First-principles data

Within N12, Rh2CoSn (I4/mmm) is found to have an enthalpy of formation of -0.33 eV per atom. a NiSbTe(001) slab (P213) (slab thickness = 6.3 Å) was studied in HSE06, where its work function Φ equals 4.63 eV. Sc4N2O3 (C2/m) was studied in PBEsol, where its enthalpy of formation equals -2.75 eV per atom. Mg4VO5 (I4/m) was studied in PBEsol+SOC (remark: not the ground state), where its net magnetization equals 0.30 μB/atom.